Simulation summary

Task: estimate the DFT-r2SCAN result for the (1 0 1) facet of Os2DySi2 (No. 139) (top layer Os, then Si).
Answer: electron work function 4.8 eV

Task: estimate the DFT-r2SCAN result for the (0 0 1) facet of AuZr2 (No. 139) (top layer Zr, then Zr).
Answer: electron work function 3.7 eV

Q: What does DFT-r2SCAN give for the (0 0 1) facet of GaAu2MgSr (No. 119) (top layer half a layer of Au, then Sr)?
A: The electron work function is 3.4 eV.

Task: estimate the r2SCAN+rVV10 result for the (0 4 1) facet of HfTe5 (No. 63) (top layer Te (out of 3 Te), then Te, Hf, Te, 3 Te, 2 Te (out of 3 Te) and Te).
Answer: electron work function 4.8 eV

Q: What does DFT-r2SCAN give for the (1 0 0) facet of PdSrSi3 (No. 107) (top layer PdSrSi3, then PdSrSi3)?
A: The electron work function is 3.7 eV.

Q: What does DFT-r2SCAN give for the (0 0 1) facet of Ti2Ba3S7 (No. 139) (top layer S, then Ba)?
A: The electron work function is 4.0 eV.

Q: What does DFT-r2SCAN give for the (0 1 0) facet of Rh2RuCoLa8 (No. 10) (top layer half a layer of La2Co, then La2Rh)?
A: The electron work function is 2.5 eV.

Task: estimate the DFT-r2SCAN result for the (1 1 0) facet of Ga4Ni4Ca3 (No. 217) (top layer Ni, then CaNi2Ga2).
Answer: electron work function 3.8 eV

Q: What does r2SCAN+rVV10 give for the (10-11) surface of K5AuP2 (P63/mmc) (ending in K over K, K and KP)?
A: The electron work function is 1.8 eV.

Task: estimate the DFT-r2SCAN result for the (101) surface of Mg3Ag4 (I4/mmm) (ending in Ag over Ag and Mg).
Answer: electron work function 3.9 eV

Q: What does DFT-r2SCAN give for the (0 0 1) facet of Pt4YCaSi4 (No. 99) (top layer Ca, then Pt)?
A: The electron work function is 2.3 eV.

Q: What does DFT-r2SCAN give for the (0 2 1) facet of Hf5B6 (No. 65) (top layer Hf, then Hf, Hf, Hf and B)?
A: The electron work function is 3.6 eV.

Task: estimate the DFT-r2SCAN result for the (0 0 1) facet of HfMg3Sc4 (No. 123) (top layer Sc, then Hf).
Answer: electron work function 2.9 eV

Task: estimate the DFT-r2SCAN result for the (10-10) facet of ordered SnTa0.5Nb0.5S2 (No. 187) (top layer Nb, then Sn2S4).
Answer: electron work function 4.1 eV

Task: estimate the DFT-r2SCAN result for the (1 0 0) facet of Y6C2PSe3 (No. 12) (top layer YCSe, then Y).
Answer: electron work function 3.0 eV

Q: What does DFT-r2SCAN give for the (1 0 1) facet of ZnMgSrGe2 (No. 119) (top layer half a layer of Sr, then Zn)?
A: The electron work function is 2.3 eV.

Q: What does DFT-r2SCAN give for the (0 0 1) facet of CuCaSrSi3 (No. 69) (top layer 2 Ca, then CuSi)?
A: The electron work function is 2.9 eV.

Task: estimate the DFT-r2SCAN result for the (0001) facet of Ga2Pu (No. 191) (top layer Pu, then 2 Ga).
Answer: electron work function 2.6 eV

Task: estimate the DFT-r2SCAN result for the (0001) surface of Mg2MnTi3S8 (R-3m) (ending in half a plane of Mn over Mg).
Answer: electron work function 4.9 eV

Task: estimate the DFT-r2SCAN result for the (001) surface of Ti5TaC4 (C2/m) (ending in Ti over Ti and C).
Answer: electron work function 3.4 eV

Q: What does DFT-r2SCAN give for the (1 0 0) facet of NaCl-type GaTe (top layer GaTe, then GaTe)?
A: The electron work function is 4.7 eV.

Task: estimate the DFT-r2SCAN result for the (0 0 1) facet of Au5Mn2 (No. 12) (top layer Au, then Au, Mn, Au, Au and Mn).
Answer: electron work function 4.9 eV

Task: estimate the DFT-r2SCAN result for the (110) surface of NiAsSe (P213) (ending in 2 Se over Ni2AsSe).
Answer: electron work function 5.2 eV

Q: What does DFT-r2SCAN give for the (1 0 3) facet of Zr2ScN2 (No. 71) (top layer Zr2ScN2, then Zr2ScN2)?
A: The electron work function is 2.9 eV.

Task: estimate the DFT-r2SCAN result for the (1 0 0) facet of Ni4Ca3Si4 (No. 217) (top layer 2 Ni, then 2 Si).
Answer: electron work function 4.9 eV

Task: estimate the DFT-r2SCAN result for the (1 0 0) facet of InCo2Zr2 (No. 127) (top layer Zr, then Co).
Answer: electron work function 3.7 eV

Q: What does DFT-r2SCAN give for the (10-10) facet of Sn5Ti6 (No. 194) (top layer Ti, then Sn)?
A: The electron work function is 4.1 eV.

Q: What does DFT-r2SCAN give for the (1 1 0) facet of SnHf2Y (No. 63) (top layer Hf, then Hf and Y)?
A: The electron work function is 3.5 eV.

Task: estimate the DFT-r2SCAN result for the (1 0 0) facet of Pd2Ca2Ge (No. 43) (top layer Ge, then CaPd).
Answer: electron work function 3.7 eV

Q: What does DFT-r2SCAN give for the (1 0 0) facet of ZnRh5Sc2B2 (No. 127) (top layer Rh, then B)?
A: The electron work function is 4.3 eV.

Q: What does DFT-r2SCAN give for the (2 1 1) facet of Pu2C3-type La2C3 (top layer La, then C, C, La and C)?
A: The electron work function is 1.7 eV.

Q: What does DFT-r2SCAN give for the (0 0 1) facet of Co4Mn3Ge (No. 139) (top layer MnGe, then 2 Co)?
A: The electron work function is 3.7 eV.